theta-Al2O3, complex formed by a F-for-O substitution and a Hf-for-Al substitution, charge -1, spin 1/2, on the O site with 3 Al at a mean 1.83 Å and the Al site with 6 O at a mean 1.93 Å, about C1 symmetry, nucleus: Al with 6 O at 1.85 to 1.98 Å, 3.15 Å from the atom with the most spin by r2SCAN on HSE06 geometries => quadrupole coupling eQVzz/h of ²⁷Al -1.61 MHz, net spin on the atom (in its Voronoi cell) 0.005 electrons